Simulation summary

At the HSE06 hybrid DFT level, Fr2U2S5 (Cmce, no. 64) shows a calculated band gap of 1.97 eV.